Calculated properties

- ZnO (P63mc) with I on 6.25% of the O sites (2.6×10²¹ cm⁻³), periodic array of neutral dopants, at the undoped r2SCAN lattice, no spin-orbit coupling: LAK on r2SCAN geometries (remark: the same calculation in HSE06 missed its lab check) electron optical mass parallel to c for the rigid-band host at equal carrier concentration 0.567 m_e, Drude effective mass transverse to the c axis of the dopant-free host with the same number of electrons in rigid bands 0.586 m_e
- Si3Ge (P-4m2) with In on 1.56% of the Ge sites (1.9×10²⁰ cm⁻³), ordered alloy, periodic array of neutral dopants, at the undoped r2SCAN lattice, no spin-orbit coupling: TASK on r2SCAN geometries (remark: the same calculation in HSE06 missed its lab check) optical (conductivity) effective mass of holes in the c direction (undoped host, RBA, same carrier density) 0.283 m_e, rigid-band basal-plane (⊥ c) hole optical mass of the dopant-free host at the same carrier concentration 0.288 m_e
- 2H-WS2 (P63/mmc) with a substitutional As_S density of 7.7×10²⁰ cm⁻³ (2.08% of the S sublattice), bulk layered crystal, periodic array of neutral dopants, at the undoped r2SCAN+rVV10 lattice, no spin-orbit coupling: HSE06 on r2SCAN+rVV10 geometries (remark: this method missed its lab check) optical (conductivity) effective mass of holes in the c direction (undoped host, RBA, same carrier density) 0.889 m_e, rigid-band basal-plane (⊥ c) hole optical mass of the dopant-free host at the same carrier concentration 0.682 m_e
- 2H-MoSe2:Br (P63/mmc, 6.25% Se-site substitution, [Br] = 2.0×10²¹ cm⁻³), bulk layered crystal, periodic array of neutral dopants, at the undoped r2SCAN+rVV10 lattice, no spin-orbit coupling: r2SCAN on r2SCAN+rVV10 geometries (remark: the same calculation in HSE06 missed its lab check) electron optical mass parallel to c for the rigid-band host at equal carrier concentration 0.777 m_e, Drude effective mass transverse to the c axis of the dopant-free host with the same number of electrons in rigid bands 0.782 m_e
- R3m phase of InGaZnO4 with germanium impurities occupying 6.25% of the zinc lattice sites (7.7×10²⁰ per cm³), crystal with Ga and Zn in separate layers, periodic array of neutral dopants, at the undoped r2SCAN lattice, no spin-orbit coupling: LAK on r2SCAN geometries (remark: the same calculation in HSE06 missed its lab check) electron optical mass parallel to c for the rigid-band host at equal carrier concentration 0.604 m_e, Drude effective mass transverse to the c axis of the dopant-free host with the same number of electrons in rigid bands 0.456 m_e
- heavily boron-doped 4H-SiC (P6_3mc) with 0.781% silicon-site substitution (3.8×10²⁰ cm⁻³), periodic array of neutral dopants, site beside 4 C (hexagonal), at the undoped r2SCAN lattice, site symmetry 3m, no spin-orbit coupling: r²SCAN (remark: the same calculation in HSE06 missed its lab check; another form is close in energy, and other methods may prefer it) optical (conductivity) effective mass of holes in the c direction (undoped host, RBA, same carrier density) 1.22 m_e, rigid-band basal-plane (⊥ c) hole optical mass of the dopant-free host at the same carrier concentration 1.17 m_e
- GaN (P63mc) with Ge on 1.39% of the Ga sites (6.1×10²⁰ cm⁻³), periodic array of neutral dopants, at the undoped r2SCAN lattice, no spin-orbit coupling: TASK on r2SCAN geometries (remark: the same calculation in HSE06 missed its lab check) electron optical mass parallel to c for the rigid-band host at equal carrier concentration 0.333 m_e, Drude effective mass transverse to the c axis of the dopant-free host with the same number of electrons in rigid bands 0.379 m_e
- 4H-SiC (P63mc) with Ga on 2.08% of the Si sites (1.0×10²¹ cm⁻³), periodic array of neutral dopants, site beside 4 C (hexagonal), at the undoped r2SCAN lattice, site symmetry 3m, no spin-orbit coupling: HSE06 on r2SCAN geometries (remark: this method missed its lab check; another form is close in energy, and other methods may prefer it) optical (conductivity) effective mass of holes in the c direction (undoped host, RBA, same carrier density) 0.959 m_e, rigid-band basal-plane (⊥ c) hole optical mass of the dopant-free host at the same carrier concentration 1.08 m_e
- In-substituted Si3Ge (P-4m2, 2.08% of Si atoms replaced, dopant density 7.5×10²⁰ cm⁻³), ordered alloy, periodic array of neutral dopants, site beside 2 Si and 2 Ge, at the undoped r2SCAN lattice, site symmetry mm2, no spin-orbit coupling: r²SCAN (remark: the same calculation in HSE06 missed its lab check; another form is close in energy, and other methods may prefer it) optical (conductivity) effective mass of holes in the c direction (undoped host, RBA, same carrier density) 0.343 m_e, rigid-band basal-plane (⊥ c) hole optical mass of the dopant-free host at the same carrier concentration 0.344 m_e
- heavily phosphorus-doped 4H-SiC (P6_3mc) with 1.56% carbon-site substitution (7.6×10²⁰ cm⁻³), periodic array of neutral dopants, site beside 4 Si (hexagonal), at the undoped r2SCAN lattice, site symmetry 3m, no spin-orbit coupling: LAK on r2SCAN geometries (remark: the same calculation in HSE06 missed its lab check; another form is close in energy, and other methods may prefer it) electron optical mass parallel to c for the rigid-band host at equal carrier concentration 0.566 m_e, Drude effective mass transverse to the c axis of the dopant-free host with the same number of electrons in rigid bands 0.388 m_e
- As-substituted Si3Ge (P-4m2, 2.08% of Si atoms replaced, dopant density 7.5×10²⁰ cm⁻³), ordered alloy, periodic array of neutral dopants, site beside 2 Si and 2 Ge, at the undoped r2SCAN lattice, site symmetry mm2, no spin-orbit coupling: HSE06 on r2SCAN geometries (remark: this method missed its lab check; another form is close in energy, and other methods may prefer it) electron optical mass parallel to c for the rigid-band host at equal carrier concentration 0.414 m_e, Drude effective mass transverse to the c axis of the dopant-free host with the same number of electrons in rigid bands 0.443 m_e
- Al-doped InGaZnO4 (R3m, 25% of Zn sites substituted, 3.1×10²¹ cm⁻³), crystal with Ga and Zn in separate layers, periodic array of neutral dopants, at the undoped r2SCAN lattice, no spin-orbit coupling: HSE06 on r2SCAN geometries (remark: this method missed its lab check) electron optical mass parallel to c for the rigid-band host at equal carrier concentration 1.05 m_e, Drude effective mass transverse to the c axis of the dopant-free host with the same number of electrons in rigid bands 0.532 m_e
- O-site-doped ZnO (P63mc, [H]/([H]+[O]) = 2.78%, N_H = 1.2×10²¹ cm⁻³), periodic array of neutral dopants, at the undoped r2SCAN lattice, site symmetry 3m, no spin-orbit coupling: HSE06 on r2SCAN geometries (remark: this method missed its lab check; another form is close in energy, and other methods may prefer it) electron optical mass parallel to c for the rigid-band host at equal carrier concentration 0.435 m_e, Drude effective mass transverse to the c axis of the dopant-free host with the same number of electrons in rigid bands 0.453 m_e
- ZnO (P63mc) with Si on 2.08% of the Zn sites (8.8×10²⁰ cm⁻³), periodic array of neutral dopants, at the undoped r2SCAN lattice, no spin-orbit coupling: LAK on r2SCAN geometries (remark: the same calculation in HSE06 missed its lab check) electron optical mass parallel to c for the rigid-band host at equal carrier concentration 0.508 m_e, Drude effective mass transverse to the c axis of the dopant-free host with the same number of electrons in rigid bands 0.526 m_e
- Si3Ge (P-4m2) with B on 2.08% of the Si sites (7.5×10²⁰ cm⁻³), ordered alloy, periodic array of neutral dopants, site beside 4 Si, at the undoped r2SCAN lattice, site symmetry -42m, no spin-orbit coupling: LAK on r2SCAN geometries (remark: the same calculation in HSE06 missed its lab check; another form is close in energy, and other methods may prefer it) optical (conductivity) effective mass of holes in the c direction (undoped host, RBA, same carrier density) 0.359 m_e, rigid-band basal-plane (⊥ c) hole optical mass of the dopant-free host at the same carrier concentration 0.358 m_e
- ZnO (P63mc) with Si on 1.39% of the Zn sites (5.9×10²⁰ cm⁻³), periodic array of neutral dopants, at the undoped r2SCAN lattice, no spin-orbit coupling: r²SCAN (remark: the same calculation in HSE06 missed its lab check) electron optical mass parallel to c for the rigid-band host at equal carrier concentration 0.457 m_e, Drude effective mass transverse to the c axis of the dopant-free host with the same number of electrons in rigid bands 0.477 m_e